First-principles data

NbCo₂ (Immm, #71) / r²SCAN+SOC / magnetic moment: 0.79 μB/atom
Ti₃NbMoSi₃ (P4mm, #99), using the Ti₃NbMoAl₃ cell parameters / r2SCAN / magnetic moment: 0.19 μB/atom
KFePb₂O₆ (R3, #146) / r2SCAN (remark: not the ground state) / magnetic moment: 0.30 μB/atom
Fr₂MoAgBr₆ (Fm3̄m, #225) / PBEsol / magnetic moment: 0.30 μB/atom